| crystal | space group | system | functional | lowest static frequency in the superlattice at 300 K by SCPH in a learned potential [cm⁻¹] | static frequency of the softest mode that doubles the cell at 300 K by SCPH in a learned potential [cm⁻¹] | anharmonicity σ at 300 K by SCPH in a learned potential | vibrational free energy at 300 K by SCPH in a learned potential [meV per atom] | temperature from which it is stable by SCPH in a learned potential [K] |
|---|---|---|---|---|---|---|---|---|
| zirconium gold hydride (Zr₂AuH₂) | #139 | temperature: 300 | PET-OMAD, anharmonic (SCPH) (on a structure that the potential relaxed and DFT didn't) | 25 | 41 | 0.61 | 52.3 | 0.0 |